Simulation summary

## Bi$_2$O$_2$BrCl in Imma, #74, Pb substitutional on Bi (Pb$_\text{Bi}$) (site 2 of 2), 1 of 8 replaced
SevenNet-0+D3(BJ) (machine-learned potential) results
ΔE$_{sub}$: 0.80 eV